Computed values

With r2SCAN+rVV10, we obtain for ordered KCrTe1.75Se0.25 (R3m) a modulus of rigidity of 26 GPa and a tensile modulus of 65 GPa. Calculations on rhenium mononitride (ReN) (P-3m1) with r2SCAN meta-GGA yield a modulus of rigidity of 208 GPa and a tensile modulus of 530 GPa.